Au3Zr2Cd (No. 123)
functional: PET-OMAD-S (machine-learned potential)
c44: 58.82 GPa
polycrystalline Poisson's ratio ν (Hill average): 0.404

Pd2YLa (No. 123)
functional: PET-OMat-S (machine-learned potential)
c44: 14.37 GPa
polycrystalline Poisson's ratio ν (Hill average): 0.382
polycrystalline longitudinal sound velocity: 3.630 km/s
S-wave velocity of the polycrystalline material: 1.587 km/s
Debye temperature from elastic constants: 186.8 K

NaAg2Cl3 (I4/mmm)
functional: PET-OMat-S (machine-learned potential)
c44: 9.70 GPa
polycrystalline Poisson's ratio ν (Hill average): 0.366
polycrystalline longitudinal sound velocity: 3.367 km/s
S-wave velocity of the polycrystalline material: 1.549 km/s
Debye temperature from elastic constants: 184.6 K

InYSe2 (No. 160)
functional: PET-OMat-S (machine-learned potential)
c44: 14.72 GPa
polycrystalline Poisson's ratio ν (Hill average): 0.284
polycrystalline longitudinal sound velocity: 3.412 km/s
S-wave velocity of the polycrystalline material: 1.874 km/s
Debye temperature from elastic constants: 202.2 K

FeK2GeTe4 (No. 121)
functional: SevenNet-l3i5+D3(BJ) (machine-learned potential)
c44: 9.30 GPa
polycrystalline Poisson's ratio ν (Hill average): 0.295
polycrystalline longitudinal sound velocity: 2.643 km/s
S-wave velocity of the polycrystalline material: 1.424 km/s
Debye temperature from elastic constants: 151.2 K

CuNa3Cl4 (No. 121)
functional: PET-OMat-S (machine-learned potential)
c44: 6.34 GPa
polycrystalline Poisson's ratio ν (Hill average): 0.438
polycrystalline longitudinal sound velocity: 3.561 km/s
S-wave velocity of the polycrystalline material: 1.180 km/s
Debye temperature from elastic constants: 133.0 K

AgZrHf (No. 129)
functional: MACE-MPA-0 (machine-learned potential)
c44: 69.12 GPa
polycrystalline Poisson's ratio ν (Hill average): 0.361
polycrystalline longitudinal sound velocity: 3.795 km/s
S-wave velocity of the polycrystalline material: 1.769 km/s
Debye temperature from elastic constants: 215.2 K

VNbN (No. 157)
functional: MACE-MPA-0 (machine-learned potential)
c44: 58.36 GPa
polycrystalline Poisson's ratio ν (Hill average): 0.361
polycrystalline longitudinal sound velocity: 6.812 km/s
S-wave velocity of the polycrystalline material: 3.175 km/s
Debye temperature from elastic constants: 462.3 K

InBN2 (No. 115)
functional: PET-MAD-S 1.6+D3(BJ) (machine-learned potential)
c44: 88.86 GPa
polycrystalline Poisson's ratio ν (Hill average): 0.305
polycrystalline longitudinal sound velocity: 7.471 km/s
S-wave velocity of the polycrystalline material: 3.959 km/s
Debye temperature from elastic constants: 614.3 K

AgZn2Nb (No. 123)
functional: PET-OMAD-S (machine-learned potential)
c44: 79.87 GPa
polycrystalline Poisson's ratio ν (Hill average): 0.320
polycrystalline longitudinal sound velocity: 4.732 km/s
S-wave velocity of the polycrystalline material: 2.434 km/s
Debye temperature from elastic constants: 326.7 K

Al2NaKSi2 (No. 99)
functional: PBEsol
c44: 16.51 GPa
polycrystalline Poisson's ratio ν (Hill average): 0.245
polycrystalline longitudinal sound velocity: 5.038 km/s
S-wave velocity of the polycrystalline material: 2.926 km/s
Debye temperature from elastic constants: 340.4 K

LiRu3Si2 (No. 123)
functional: PET-MAD-S 1.6 (machine-learned potential)
c44: 86.25 GPa
polycrystalline Poisson's ratio ν (Hill average): 0.252
polycrystalline longitudinal sound velocity: 5.881 km/s
S-wave velocity of the polycrystalline material: 3.387 km/s
Debye temperature from elastic constants: 484.4 K

LiRh6Si4 (P-6m2)
functional: PET-MAD-S 1.6 (machine-learned potential)
c44: 97.34 GPa
polycrystalline Poisson's ratio ν (Hill average): 0.328
polycrystalline longitudinal sound velocity: 6.009 km/s
S-wave velocity of the polycrystalline material: 3.040 km/s
Debye temperature from elastic constants: 421.9 K

Mo2TiSiC4 (No. 156)
functional: SevenNet-0 (machine-learned potential)
remark: doubtful: it relaxed to a cell whose proportions differ from the given one's by over 8%
c44: 8.89 GPa
polycrystalline Poisson's ratio ν (Hill average): 0.445
polycrystalline longitudinal sound velocity: 6.826 km/s
S-wave velocity of the polycrystalline material: 2.146 km/s
Debye temperature from elastic constants: 315.2 K

SrCa3Zn2 (P4mm)
functional: PET-MAD-S 1.6 (machine-learned potential)
c44: 17.20 GPa
polycrystalline Poisson's ratio ν (Hill average): 0.206
polycrystalline longitudinal sound velocity: 3.966 km/s
S-wave velocity of the polycrystalline material: 2.413 km/s
Debye temperature from elastic constants: 250.0 K

Zn2CuAg (No. 119)
functional: PET-OMat-S (machine-learned potential)
c44: 40.24 GPa
polycrystalline Poisson's ratio ν (Hill average): 0.392

Cu5AgPt2 (No. 139)
functional: PET-OMAD-S (machine-learned potential)
c44: 89.76 GPa
polycrystalline Poisson's ratio ν (Hill average): 0.353
polycrystalline longitudinal sound velocity: 4.307 km/s
S-wave velocity of the polycrystalline material: 2.053 km/s
Debye temperature from elastic constants: 292.5 K

ZnNaSb (No. 187)
functional: PET-MAD-S 1.6 (machine-learned potential)
c44: 4.04 GPa
polycrystalline Poisson's ratio ν (Hill average): 0.297

Al2MgSr (No. 160)
functional: SevenNet-l3i5 (machine-learned potential)
c44: 16.25 GPa
polycrystalline Poisson's ratio ν (Hill average): 0.307
polycrystalline longitudinal sound velocity: 5.139 km/s
S-wave velocity of the polycrystalline material: 2.712 km/s
Debye temperature from elastic constants: 301.1 K

Ga2AuZr (No. 123)
functional: PBEsol
c44: 63.20 GPa
polycrystalline Poisson's ratio ν (Hill average): 0.312
polycrystalline longitudinal sound velocity: 4.432 km/s
S-wave velocity of the polycrystalline material: 2.314 km/s
Debye temperature from elastic constants: 299.2 K

Lu3ScB8 (P6/mmm)
functional: PET-OMat-S (machine-learned potential)
c44: 174.7 GPa
highest Γ-point phonon frequency of the simulation cell: 736.6 cm^-1
mixing enthalpy with respect to P6/mmm ScB2 and P6/mmm LuB2: 7.511 meV/atom
polycrystalline Poisson's ratio ν (Hill average): 0.120
polycrystalline longitudinal sound velocity: 6.953 km/s
S-wave velocity of the polycrystalline material: 4.568 km/s

Al2TaTi3N2 (No. 156)
functional: PET-MAD-S 1.6 (machine-learned potential)
c44: 136.7 GPa
polycrystalline Poisson's ratio ν (Hill average): 0.190
polycrystalline longitudinal sound velocity: 6.908 km/s
S-wave velocity of the polycrystalline material: 4.273 km/s
Debye temperature from elastic constants: 591.9 K

MgLiNaTe2 (No. 156)
functional: PET-MAD-S 1.6 (machine-learned potential)
c44: 11.10 GPa
polycrystalline Poisson's ratio ν (Hill average): 0.254
polycrystalline longitudinal sound velocity: 3.372 km/s
S-wave velocity of the polycrystalline material: 1.937 km/s
Debye temperature from elastic constants: 210.9 K

CuMgP (No. 129)
functional: PET-OMAD-S (machine-learned potential)
c44: 63.98 GPa
polycrystalline Poisson's ratio ν (Hill average): 0.269
polycrystalline longitudinal sound velocity: 6.011 km/s
S-wave velocity of the polycrystalline material: 3.378 km/s
Debye temperature from elastic constants: 456.3 K